Computed values

Formula, Symmetry, Case, Theory, Remark, Result
hexagonal PdLi, "P-6m2, hexagonal", "neutral lithium monovacancy, 36-atom simulation cell", rSCAN, -, density of states within about 0.4 eV of the Fermi level 0.296 states/eV per atom
cubic BiSi3, "Im-3m, cubic", -, r2SCAN meta-GGA, -, density 5.848 g/cm³; mean distance to the nearest neighbour 2.751 Å; mean distance from Si to its 6 nearest neighbours 2.751 Å; mean distance from Bi to its 6 nearest neighbours 2.751 Å
wurtzite zinc(II) oxide(10-10) slab, "P63mc, hexagonal", 8.5-Å-thick slab, MACE-MPA-0 (machine-learned potential), -, surface energy 0.88 J/m²
GeSi3, P-4m2, -, GGA-PBEsol, -, lattice constant a 3.887 Å; lattice constant c 5.496 Å; density 3.137 g/cm³; mean distance to the nearest neighbour 2.371 Å; mean distance from Ge to its 4 nearest neighbours 2.398 Å
WSeS, C2/m, "sheet, 2 layers", DFT-LDA, -, ionization energy 5.34 eV
orthorhombic SnSeO4, "Pnma, orthorhombic", -, rSCAN, doubtful: it includes the strain energy of another functional's geometry, formation energy -0.95 eV per atom
orthorhombic SnSSe, "Imma, orthorhombic", "neutral tin on the selenium site, 24-atom supercell, elemental reference states", r2SCAN+rVV10, doubtful: it includes the strain energy of another functional's geometry, formation energy 1.53 eV
orthorhombic ordered Mg0.25Zn0.75O(010) slab, "Amm2, orthorhombic", 7.9-Å-thick slab, PW91, doubtful: it includes the strain energy of another functional's geometry, surface energy 2.55 J/m²